Simulation summary

Ga1 In1 O3 (R-3), Ga(i)^×, supercell size: 40 atoms, reference: pure elements by GGA-PBEsol -> formation enthalpy 4.52 eV